Computed values

| crystal | symmetry | case | method | remark | ΔE_sub [eV] |
|---|---|---|---|---|---|
| ZrY2CaO6 | No. 146 | Ti substitutional on Y (site 2 of 2), substituted fraction x = 1/8 | DFT (r2SCAN) | - | 2.7 |
| Sn3Ir2Ti3 | No. 189 | Nb substitutional on Ti, substituted fraction x = 1/9 | DFT-PBEsol | - | 0.7 |
| Ir4MnV3 | No. 65 | Cu substitutional on Ir (site 2 of 2), substituted fraction x = 1/16 | DFT (r2SCAN) | doubtful | 1.2 |
| chalcopyrite copper aluminum disulfide | - | Cr substitutional on Cu, substituted fraction x = 1/10 | DFT-PBEsol | - | 1.2 |
| Sn2RbCsO3 | No. 166 | N substitutional on O, substituted fraction x = 1/12 | DFT-PBEsol | - | 4.5 |
| MnCr3Hf2 | No. 166 | Ta substitutional on Hf, substituted fraction x = 1/8 | DFT-PBEsol | - | 0.1 |
| Ca3Ga5 | P21/m | Si substituting for Ga (site 1 of 3), 1 in 20 | DFT (r2SCAN) | - | 0.1 |
| MoTaSiC3 | No. 156 | B substitutional on C (next to 3 Mo and 1 Ta), substituted fraction x = 1/12 | r2SCAN+SOC | - | 0.6 |
| RbSO2H | No. 12 | Se substitutional on O (site 2 of 3), substituted fraction x = 1/16 | DFT (r2SCAN) | - | 3.7 |
| Ga4P2AsSb | P2221 | Sn substituting for As, 1 in 4 | DFT (r2SCAN) | - | 1.9 |
| CuAgK2Te2 | No. 187 | Sr substitutional on K, substituted fraction x = 1/8 | r2SCAN+rVV10 | doubtful | 0.1 |
| Al2In2As3Sb | No. 156 | Ge substitutional on Sb, substituted fraction x = 1/4 | r2SCAN+rVV10 | - | 0.9 |
| Cu2SrO3 | No. 65 | Cl substitutional on O (6-fold site), substituted fraction x = 1/18 | MACE-MPA-0 (machine-learned potential) | - | 1.6 |
| ZrPd2Sb | P63/mmc | As substituting for Sb, 1 in 8 | DFT-PBEsol | - | 0.2 |
| GaIn5As6 | No. 156 | N substitutional on As (site 6 of 6), substituted fraction x = 1/18 | DFT (LDA) | doubtful: it includes the strain energy of another functional's geometry | 0.7 |
| cesium zirconate (Cs2ZrO3) | No. 63 | Sc substitutional on Zr, substituted fraction x = 1/6 | DFT (r2SCAN) | - | 3.0 |
| Cr6HfP4 | No. 187 | As substitutional on P (6-fold site), substituted fraction x = 1/12 | DFT (r2SCAN) | doubtful: the cells may be in different spin or electronic states, so their differences needn't come from the stated change | -2.4 |
| ZrCo2Al | Fm-3m | Pb substituting for Al, 1 in 8 | DFT (r2SCAN) | - | 1.7 |
| V2Ta2SrO11 | No. 8 | Zr substitutional on vanadium (site 2 of 2), substituted fraction x = 1/4 | DFT-PBEsol | - | 0.6 |
| RbBS3 | P21/c | Ba substituting for Rb, 1 in 8 | r2SCAN+rVV10 | doubtful: it includes the strain energy of another functional's geometry | -0.9 |
| MgCu2SiSe4 | Pmn21 | Ni substituting for Cu, 1 in 8 | DFT-PBEsol | - | 0.7 |
| In6P2As3Sb | No. 156 | Sn substitutional on P (site 1 of 2), substituted fraction x = 1/6 | r2SCAN-L | doubtful: it includes the strain energy of another functional's geometry | 0.6 |
| Y5SbSe4 | C2/m | P substituting for Se (site 2 of 2), 1 in 20 | r2SCAN+SOC | doubtful: it includes the strain energy of another functional's geometry | -0.4 |
| Ga4NP2Sb | No. 25 | Te substitutional on Sb, substituted fraction x = 1/4 | DFT (LDA) | doubtful: it includes the strain energy of another functional's geometry | -0.3 |